When wurtzite AlN with 16.7% Zn and 16.7% Si on the cation sublattice ((0001) layer biaxially strained by +2%, one Al₃₂Zn₈Si₈N₄₈ quasirandom cell, no configurational averaging) is calculated with r2SCAN (remark: not checked against measurements), the longitudinal sound speed along c at open circuit is 9.91 km/s.
We ran HSE06 on cation-deficient wurtzite GaN with 4.17% of cation sites vacant to compensate Hf on 12.5% of cation sites (zero external stress, random alloy modelled by one Ga₄₀Hf₆N₄₈ SQS) (remark: not checked against measurements) and found that its longitudinal sound speed along c at open circuit is 6.77 km/s.
When wurtzite GaN with 4.17% Ca and 4.17% Ti on the cation sublattice (zero external stress, random alloy modelled by one Ga₄₄Ca₂Ti₂N₄₈ SQS) is calculated with PBEsol (remark: not checked against measurements), the longitudinal sound speed along c at open circuit is 7.65 km/s.
When wurtzite ZnO with Mg on 50% of the cation sites (stress-free, one quasi-random Zn24Mg24O48 cell) is calculated with HSE06 (remark: not checked against measurements), the longitudinal sound speed along c at open circuit is 7.10 km/s.
When wurtzite GaN with 4.17% Li and 8.33% Zr on the cation sublattice (zero external stress, random alloy modelled by one Ga₄₂Zr₄Li₂N₄₈ SQS) is calculated with r2SCAN (remark: not checked against measurements), the longitudinal sound speed along c at open circuit is 7.57 km/s.
When wurtzite AlN with 12.5% Zn and 4.17% Mo on the cation sublattice (zero external stress, random alloy modelled by one Al₄₀Zn₆Mo₂N₄₈ SQS) is calculated with r2SCAN+rVV10 (remark: the gap is narrow, which makes responses unsure), the longitudinal sound speed along c at open circuit is 9.61 km/s.
When wurtzite AlN with 4.17% Mg and 4.17% Hf on the cation sublattice (zero external stress, random alloy modelled by one Al₄₄Mg₂Hf₂N₄₈ SQS) is calculated with r2SCAN, the longitudinal sound speed along c at open circuit is 10.08 km/s.
We ran LDA on wurtzite AlN with Ca on 16.7% of the cation sites and Ti on 16.7% of the cation sites ((0001) film at -2% biaxial strain, one quasi-random Al32Ca8Ti8N48 cell) (remark: not checked against measurements) and found that its longitudinal sound speed along c at open circuit is 9.12 km/s.
When Zn-substituted wurtzite Al₀.₆₇Sc₀.₃₃N, 18.8% on cation sites, with 6.25% of N sites vacant to compensate (zero external stress, random alloy modelled by one Al₂₃Sc₁₆Zn₉N₄₅ SQS) is calculated with PBEsol, the longitudinal sound speed along c at open circuit is 7.11 km/s.
We ran HSE06 on wurtzite AlN with 4.17% Be and 4.17% Ge on the cation sublattice (zero external stress, random alloy modelled by one Al₄₄Be₂Ge₂N₄₈ SQS) and found that its longitudinal sound speed along c at open circuit is 10.95 km/s.
We ran PBEsol on wurtzite GaN with Sc on 25% of the cation sites, with the dopants confined to every second basal plane (stress-free, Ga36Sc12N48 cell) (remark: not checked against measurements) and found that its longitudinal sound speed along c at open circuit is 7.35 km/s.
When wurtzite AlN with 16.7% Ca and 16.7% Ti on the cation sublattice (zero external stress, random alloy modelled by one Al₃₂Ca₈Ti₈N₄₈ SQS) is calculated with r2SCAN+rVV10, the longitudinal sound speed along c at open circuit is 8.89 km/s.
When Ga-substituted wurtzite Al₀.₆₇Sc₀.₃₃N (16.7% cation-site substitution) ((0001) layer biaxially strained by -1%, one Al₂₄Sc₁₆Ga₈N₄₈ quasirandom cell, no configurational averaging) is calculated with r2SCAN (remark: not checked against measurements), the longitudinal sound speed along c at open circuit is 8.49 km/s.
We ran r2SCAN+rVV10 on Zn,O-codoped wurtzite Al₀.₆₇Sc₀.₃₃N with 2.08% of the cation sites occupied by Zn and 2.08% of the anion sites by O (zero external stress, random alloy modelled by one Al₃₁Sc₁₆ZnN₄₇O SQS) and found that its longitudinal sound speed along c at open circuit is 8.67 km/s.
We ran r2SCAN on wurtzite AlN with 16.7% Mg and 16.7% Ge on the cation sublattice (zero external stress, random alloy modelled by one Al₃₂Mg₈Ge₈N₄₈ SQS) and found that its longitudinal sound speed along c at open circuit is 9.92 km/s.
When defective WZ Ga₀.₇₅Sc₀.₂₅N ([V_cation] = 2.08% of cation sites, [V_N] = 2.08% of N sites, mutually compensating) (zero external stress, random alloy modelled by one Ga₃₅Sc₁₂N₄₇ SQS) is calculated with r2SCAN+rVV10 (remark: not checked against measurements), the longitudinal sound speed along c at open circuit is 7.21 km/s.
When wurtzite Al0.75Sc0.25N with Hf on 6.25% of the cation sites and compensating vacancies on 2.08% of the cation sites ((0001) film at +1% biaxial strain, one quasi-random Al32Sc12Hf3N48 cell) is calculated with r2SCAN+rVV10 (remark: not checked against measurements), the longitudinal sound speed along c at open circuit is 8.20 km/s.
We ran LDA on Gd-substituted wurtzite AlN (16.7% cation-site substitution) ((0001) layer biaxially strained by +1%, one Al₄₀Gd₈N₄₈ quasirandom cell, no configurational averaging) (remark: not checked against measurements) and found that its longitudinal sound speed along c at open circuit is 8.23 km/s.
We ran HSE06 on w-Ga₀.₇₅Sc₀.₂₅N with 12.5% O on the anion sublattice and 4.17% compensating vacancies on the cation sublattice (zero external stress, random alloy modelled by one Ga₃₄Sc₁₂N₄₂O₆ SQS) (remark: not checked against measurements) and found that its longitudinal sound speed along c at open circuit is 7.17 km/s.
We ran HSE06 on Zn,O-codoped wurtzite GaN with 2.08% of the cation sites occupied by Zn and 2.08% of the anion sites by O (zero external stress, random alloy modelled by one Ga₄₇ZnN₄₇O SQS) (remark: not checked against measurements) and found that its longitudinal sound speed along c at open circuit is 8.12 km/s.
When wurtzite Al0.67Sc0.33N with Si on 18.8% of the cation sites and compensating vacancies on 6.25% of the cation sites (stress-free, one quasi-random Al20Sc16Si9N48 cell) is calculated with r2SCAN+rVV10, the longitudinal sound speed along c at open circuit is 8.53 km/s.
When wurtzite Al0.75Sc0.25N with Mg on 6.25% of the cation sites and compensating vacancies on 2.08% of the N sites (stress-free, one quasi-random Al33Sc12Mg3N47 cell) is calculated with HSE06, the longitudinal sound speed along c at open circuit is 9.08 km/s.
When As-doped wurtzite GaN (8.33% anion substitution) (supercell of Ga₄₈N₄₄As₄, σ_ij = 0 for all components) is calculated with r2SCAN (remark: not checked against measurements), the longitudinal sound speed along c at open circuit is 7.75 km/s.
When Gd-substituted wurtzite Al₀.₇₅Sc₀.₂₅N (12.5% cation-site substitution) (zero external stress, random alloy modelled by one Al₃₀Sc₁₂Gd₆N₄₈ SQS) is calculated with LDA, the longitudinal sound speed along c at open circuit is 7.62 km/s.
We ran r2SCAN+rVV10 on wurtzite Ga0.75Sc0.25N with B on 4.17% of the cation sites (stress-free, one quasi-random Ga34Sc12B2N48 cell) (remark: not checked against measurements) and found that its longitudinal sound speed along c at open circuit is 7.35 km/s.
When Gd-substituted wurtzite AlN (8.33% cation-site substitution) ((0001) layer biaxially strained by -1%, one Al₄₄Gd₄N₄₈ quasirandom cell, no configurational averaging) is calculated with r2SCAN (remark: not checked against measurements), the longitudinal sound speed along c at open circuit is 9.74 km/s.
When wurtzite GaN with Sr on 4.17% of the cation sites and Si on 4.17% of the cation sites (stress-free, one quasi-random Ga44Sr2Si2N48 cell) is calculated with LDA (remark: not checked against measurements), the longitudinal sound speed along c at open circuit is 7.92 km/s.
We ran LDA on wurtzite Al0.75Sc0.25N with Y on 8.33% of the cation sites ((0001) film at -1% biaxial strain, one quasi-random Al32Sc12Y4N48 cell) (remark: not checked against measurements) and found that its longitudinal sound speed along c at open circuit is 8.62 km/s.